DFT results

Within r2SCAN meta-GGA, TiTa4S10 [C2/m] is found to have a magnetization M of 0.0 Bohr magnetons per atom. Ti3Al5 [Cmmm, No. 65] was studied in r2SCAN meta-GGA (remark: the magnetic order is undecided), where its magnetization M equals 0.1 Bohr magnetons per atom. AuAlS2 [I-42d] was studied in r2SCAN meta-GGA, where its magnetization M equals 0.0 Bohr magnetons per atom. Within r2SCAN meta-GGA, Mg3MoN4 [Pmn21] is found to have a magnetization M of 0.0 Bohr magnetons per atom. Within r2SCAN+rVV10, K2In7Bi [P4mm, No. 99] is found to have a magnetization M of 0.0 Bohr magnetons per atom. Ag2PbTeS2 [Imm2, No. 44] was studied in r2SCAN+rVV10, where its magnetization M equals 0.0 Bohr magnetons per atom. Within r2SCAN meta-GGA, La2InN [P63/mmc, No. 194] (remark: the magnetic order is undecided) is found to have a magnetization M of 0.2 Bohr magnetons per atom. Within r2SCAN meta-GGA, MgZn2(AsO4)2 [P21/c] is found to have a magnetization M of 0.0 Bohr magnetons per atom. Within r2SCAN+rVV10, Sn3Bi2Sb6 [R-3m] is found to have a magnetization M of 0.0 Bohr magnetons per atom. Within r2SCAN+rVV10, In7IrAs8S32 [I-4] (remark: the magnetic order is undecided) is found to have a magnetization M of 0.0 Bohr magnetons per atom. Within r2SCAN+U, Pb5Zr2Ti3O15 [Pmm2] is found to have a magnetization M of 0.0 Bohr magnetons per atom. MgTi4N5 [Immm] was studied in r2SCAN meta-GGA, where its magnetization M equals 0.0 Bohr magnetons per atom.